Simulation summary

Q: What does r²SCAN give for RbLi2BiBr3Cl3 (space group P1) (+0.5% biaxial strain in the (100) plane)?
A: The lattice constant a is 6.799 Å, the lattice constant b is 6.843 Å, the lattice constant c is 8.977 Å, the density is 3.340 g/cm³, the mean distance to the nearest neighbour is 2.690 Å and the shortest distance from Rb to its first shell of neighbours is 3.276 Å.

Task: estimate the HSE06 result for monoclinic ScNbO₄ (scandium niobate) (space group C2/m, monoclinic).
Answer: lattice constant a 12.85 Å, lattice constant b 3.890 Å, lattice constant c 6.830 Å, density 4.107 g/cm³, mean distance to the nearest neighbour 1.922 Å and β of the conventional cell 107.0 °

Task: estimate the r²SCAN result for orthorhombic Cr₄N (space group Cmmm, orthorhombic) (at p = 7.5 GPa).
Answer: lattice constant a 5.480 Å, lattice constant b 6.787 Å, lattice constant c 2.705 Å, density 7.328 g/cm³, mean distance to the nearest neighbour 1.909 Å and shortest distance from N to its first shell of neighbours 1.903 Å

Q: What does r²SCAN give for LiHSe (space group Ama2)?
A: The lattice constant a is 6.378 Å, the lattice constant b is 5.942 Å, the lattice constant c is 5.805 Å, the density is 2.624 g/cm³ and the mean distance to the nearest neighbour is 1.849 Å.

Q: What does r²SCAN give for tetragonal GeMg₄Se₅ (space group I4/m, tetragonal) ((001)-plane biaxial strain: +1.5%)?
A: The lattice constant a is 8.853 Å, the lattice constant c is 5.469 Å, the density is 4.375 g/cm³, the mean distance to the nearest neighbour is 2.735 Å, the shortest distance from Se to its first shell of neighbours is 2.735 Å and the longest distance from Se to its first shell of neighbours is 2.845 Å.

Q: What does HSE06 give for LiRhF4 (space group Cmmm) (+1.2% uniaxial strain along [010])?
A: The lattice constant a is 6.451 Å, the lattice constant b is 7.128 Å, the lattice constant c is 3.035 Å, the density is 4.422 g/cm³, the mean distance to the nearest neighbour is 1.970 Å and the shortest distance from F to its first shell of neighbours is 1.955 Å.

Task: estimate the r²SCAN result for hexagonal PRhTa (space group P6̄2m, hexagonal).
Answer: lattice constant a 6.238 Å, lattice constant c 3.791 Å, density 12.27 g/cm³ and mean distance to the nearest neighbour 2.395 Å

Q: What does r²SCAN give for LaLuV2O8 (space group I-4m2) (+1% biaxial strain in the (001) plane)?
A: The lattice constant a is 7.320 Å, the lattice constant c is 6.343 Å, the density is 5.313 g/cm³, the mean distance to the nearest neighbour is 1.826 Å, the shortest distance from La to its first shell of neighbours is 2.424 Å and the longest distance from La to its first shell of neighbours is 2.530 Å.

Experiment gives unstrained Bi2S3 (bismuthinite, Pnma) a density of 6.78 g/cm³.
Q: What does HSE06 give for rhombohedral Bi₂S₃ (bismuth sulfide) (space group R3̄c, rhombohedral) (+1.6% [0001] uniaxial strain)?
A: The lattice constant a is 7.178 Å, the lattice constant c is 18.83 Å, the density is 6.097 g/cm³, the mean distance to the nearest neighbour is 2.753 Å, the shortest distance from Bi to its first shell of neighbours is 2.753 Å and the longest distance from Bi to its first shell of neighbours is 2.890 Å.

Q: What does r²SCAN+D3(BJ) give for trigonal PtS₂Se₂Ti (space group P3̄m1, trigonal) (at p = 1.5 GPa)?
A: The lattice constant a is 3.526 Å, the lattice constant c is 10.88 Å, the density is 6.594 g/cm³, the mean distance to the nearest neighbour is 2.459 Å, the shortest distance from Se to its first shell of neighbours is 2.539 Å and the longest distance from Se to its first shell of neighbours is 2.539 Å.

When InGaZnO4 (amorphous) is measured, the density is 5.9 g/cm³ (film, X-ray reflectivity).
Task: estimate the r²SCAN result for InGaZnO4 (space group R3m).
Answer: lattice constant a 3.311 Å, lattice constant c 25.76 Å, density 6.395 g/cm³, mean distance to the nearest neighbour 1.981 Å, shortest distance from Ga to its first shell of neighbours 1.911 Å and longest distance from Ga to its first shell of neighbours 1.968 Å

Q: What does r²SCAN give for monoclinic C₂CrN₄Nb₄V (space group Cm, monoclinic) ((100)-plane biaxial strain: +3%)?
A: The lattice constant a is 5.757 Å, the lattice constant b is 5.755 Å, the lattice constant c is 7.896 Å, the density is 7.192 g/cm³, the mean distance to the nearest neighbour is 2.191 Å and the shortest distance from Cr to its first shell of neighbours is 2.141 Å.

Experiment gives ZnGeP2 (I-42d) a = 5.465, c = 10.771 Å (chalcopyrite, 298 K) and a density of 4.17 g/cm³ (chalcopyrite).
Q: What does r²SCAN give for chalcopyrite ZnGeP2 (space group I-42d)?
A: The lattice constant a is 5.444 Å, the lattice constant c is 10.72 Å, the density is 4.178 g/cm³ and the mean distance to the nearest neighbour is 2.339 Å.

Q: What does r²SCAN give for tetragonal GeSi₂ (space group I4₁/amd, tetragonal) (at p = 0.5 GPa)?
A: The lattice constant a is 3.889 Å, the lattice constant c is 16.48 Å, the density is 3.433 g/cm³, the mean distance to the nearest neighbour is 2.368 Å, the shortest distance from Ge to its first shell of neighbours is 2.393 Å and the longest distance from Ge to its first shell of neighbours is 2.393 Å.

Task: estimate the r²SCAN result for monoclinic Ni₄SbZn (space group C2/m, monoclinic).
Answer: lattice constant a 4.408 Å, lattice constant b 7.855 Å, lattice constant c 4.401 Å, density 9.436 g/cm³, mean distance to the nearest neighbour 2.549 Å and β of the conventional cell 103.0 °

Task: estimate the r²SCAN+D3(BJ) result for monoclinic Ga₅InSe₃Te₃ (space group Cm, monoclinic) (+2% [010] uniaxial strain).
Answer: lattice constant a 16.98 Å, lattice constant b 4.046 Å, lattice constant c 10.36 Å, density 5.211 g/cm³, mean distance to the nearest neighbour 2.512 Å and shortest distance from In to its first shell of neighbours 2.606 Å

Q: What does rVV10 give for monoclinic BrI₃Sn (space group P2₁, monoclinic) (at p = 4 GPa)?
A: The lattice constant a is 6.665 Å, the lattice constant b is 6.554 Å, the lattice constant c is 7.952 Å, the density is 5.540 g/cm³, the mean distance to the nearest neighbour is 2.629 Å and the shortest distance from Br to its first shell of neighbours is 2.506 Å.

Measurements on unstrained Ta2O5 (phase not stated) find a density of 8.2 g/cm³ (printed as specific gravity).
Q: What does r²SCAN give for orthorhombic Ta₂O₅ (tantalum pentoxide) (space group Pmmn, orthorhombic) ((100)-plane biaxial strain: -1.6%)?
A: The lattice constant a is 3.883 Å, the lattice constant b is 12.79 Å, the lattice constant c is 3.814 Å, the density is 7.743 g/cm³, the mean distance to the nearest neighbour is 1.923 Å and the shortest distance from O to its first shell of neighbours is 1.886 Å.

Q: What does r²SCAN give for rhombohedral CGe₆Si (space group R3m, rhombohedral) (-0.5% [0001] uniaxial strain)?
A: The lattice constant a is 3.824 Å, the lattice constant c is 37.22 Å, the density is 5.029 g/cm³, the mean distance to the nearest neighbour is 2.244 Å, the shortest distance from Si to its first shell of neighbours is 1.885 Å and the longest distance from Si to its first shell of neighbours is 1.885 Å.

Measurements on In2Te3 (F-43m) find a density of 5.798 g/cm³ (X-ray).
Q: What does r²SCAN give for tetragonal In₂Te₃ (indium(III) telluride) (space group I4₁md, tetragonal)?
A: The lattice constant a is 8.166 Å, the lattice constant c is 12.71 Å, the density is 4.801 g/cm³ and the mean distance to the nearest neighbour is 2.775 Å.

Q: What does HSE06 give for hexagonal FrLaO₂ (space group P6₃/mmc, hexagonal)?
A: The lattice constant a is 3.785 Å, the lattice constant c is 14.02 Å, the density is 7.522 g/cm³ and the mean distance to the nearest neighbour is 2.657 Å.

When Al2O3 (phase not stated) is measured, the density is 4 g/cm³ (fibre).
Task: estimate the r²SCAN result for orthorhombic Al₂O₃ (alumina) (space group Pnnm, orthorhombic).
Answer: lattice constant a 4.615 Å, lattice constant b 9.609 Å, lattice constant c 2.994 Å, density 2.550 g/cm³ and mean distance to the nearest neighbour 1.722 Å

Task: estimate the r²SCAN result for orthorhombic BeCl₃Cs (space group Cmc2₁, orthorhombic).
Answer: lattice constant a 7.158 Å, lattice constant b 13.89 Å, lattice constant c 5.917 Å, density 2.804 g/cm³, mean distance to the nearest neighbour 2.304 Å and mean distance from Cl to its nearest neighbour 2.011 Å

Task: estimate the HSE06 result for tetragonal CsO₄Rb₂Re (space group I4̄, tetragonal).
Answer: lattice constant a 6.518 Å, density 5.075 g/cm³ and mean distance to the nearest neighbour 2.220 Å